Calculations on a substitutional Y impurity at the Ge site neighboring a substitutional Al impurity at the Ge site in alpha-quartz germanium oxide [P3121, #152] (charge -1, spin 1/2, about C1 symmetry, nucleus: Ge with 4 O at 1.72 to 1.75 Å, 3.09 Å from the atom with the most spin) with DD-PBE0 on HSE06 geometries yield a ⁷³Ge quadrupolar coupling constant of 24.1 MHz and a N↑ − N↓ in the atom's Voronoi cell of -0.002 electrons.